Computed values

With detailed balance with unit sticking on RPBE//rev-vdW-DF2, we obtain for Al(N(CH3)2)3 adsorbed on Al-terminated Al3Ti(110) (remark: the same calculation in rev-vdW-DF2 missed its lab check on binding energies) a log10 of the desorption rate constant in s⁻¹ (200 °C) of 10.7, a log10 of the desorption rate constant in s⁻¹ (300 °C) of 12.2 and a log10 of the desorption rate constant in s⁻¹ (400 °C) of 13.3.
With ωB97M-V/SMD//B3LYP-D4, we obtain for the sixth transition state in the aqueous cleavage of the Si-O bond of Si(NH2)2(OH)-OSiH3 (a cluster model of silicon oxynitride) by HF with H3O⁺ (3 further explicit waters, etchant at 1 mol/L, its parts already together, associative path; at this point: Si-O breaks) a Si-O Wiberg bond order (bond to the leaving group) of 0.07, an intrinsic atomic orbital charge on the central Si of 1.90 e and an intrinsic atomic orbital charge on the leaving O of -0.91 e.
With DFT (r2SCAN), we obtain for rock salt Al0.67Sc0.33N with Gd on 2.08% of the cation sites (stress-free, one quasi-random Al31Sc16GdN48 cell) (remark: not checked against measurements) a lattice constant a of 4.246 Å.
Calculations on dissociation of surface-bound cyclo[CH(SiI₃)CHCHCHCH] into cyclo[CH(SiI₂)CHCHCHCH]* and I* on TaSi₂(101̄2) terminated by Si with harmonic transition-state theory on RPBE//rev-vdW-DF2 yield a log10 of the reaction probability per collision from the gas (300 °C) of -19.9.
Calculations on gaseous AlCl(PH3) (name: chloro(phosphine)aluminium) with B2GP-PLYP-D3(BJ)//ωB97X-D3(BJ) (remark: not checked against measurements) yield a vertical ionization energy of 8.31 eV, an adiabatic ionization energy of 7.47 eV, an adiabatic electron affinity of 0.14 eV and an anion vertical detachment energy of 0.50 eV.
Calculations on chlorine substituting for oxygen in amorphous indium gallium zinc oxide (In:Ga:Zn = 2:3:1) (at an O position whose bonds measured 1.84 and 1.87 Å to Ga and 2.07 Å to In before the defect was introduced) with DFT (r2SCAN) (remark: a learned potential made the glass; not checked against measurements; one site in one model; the ion has left its site, so it's more like an interstitial near a neutral vacancy; includes a lasting rearrangement of the glass) yield a transition level below conduction band (+1/-1) of -0.63 eV.
With RPBE//rev-vdW-DF2, we obtain for the decomposition of surface-bound C₂H₅ to surface-bound C₂H₄ and hydrogen adatom on Ni(111) an activation barrier from the adsorbed reactant of 0.40 eV.
Calculations on the reaction CH3C(CH)O* → CH3CO* + CH* on Ir(211) with harmonic transition-state theory on RPBE//rev-vdW-DF2 yield a log10 of the forward rate constant in s⁻¹ (200 °C) of 1.4, a log10 of the forward rate constant in s⁻¹ (300 °C) of 3.4, a log10 of the forward rate constant in s⁻¹ (400 °C) of 4.7 and a log10 of the backward rate constant in s⁻¹ (300 °C, per site at unit coverages) of -2.0.
With r2SCAN+rVV10, we obtain for Sr-doped rutile TiO₂ with 1 Sr replacing Ti and 1 O vacancy per 8 formula units (minimum-energy configuration among those examined, no residual stress, sp. gr. Cm, rutile parent-cell axes (a ≤ b)) (remark: not checked against measurements; undoped rutile TiO2 comes out much too soft; includes local shifts around the defects) a mean polar displacement of Ti along a of 0.012 Å, a mean polar displacement of Ti along b of 0.012 Å, a mean polar displacement of Ti along c of 0.011 Å and an ionic polarization from formal charges of 3.5 μC/cm².
Calculations on a surface Hf atom (bonded to 6 O, and to O of the adsorbate; 2.3 Å below the adsorbate-free surface's top heavy atom; one of 2 alike) beside intact adsorbed butanal on amorphous HfO2 with 6.7 OH per nm² (coverage 0.84 per nm²) with HSE06 ΔSCF on r2SCAN+rVV10 geometries (remark: its lab check passed, but had no case like this; one small patch, and a learned potential made the glass; its calibration, in a metal, may not carry over; a bond of the surface opens; less sure for a transition metal in a compound) yield a core-level Hf 4f7/2 binding energy (from the vacuum level of the adsorbate-free surface, calibrated to one measured line) of 21.01 eV.
With DFT (r2SCAN), we obtain for LuPd₂Ge (space group Pnma) (r2SCAN-optimized geometry, lattice parameters a > b > c) a mean Fermi velocity of 4.20 ×10⁵ m/s.
With HSE06 on r2SCAN geometries, we obtain for an O atom (bonded to 4 In at 2.11 to 2.22 Å) in In-Zn-O in the amorphous phase (In:Zn at. ratio 2:1) (quenched sample no. 2, free of defects) (remark: such values missed their lab check; a learned potential made the glass) a quadrupole coupling C_Q of ¹⁷O of -2.54 MHz.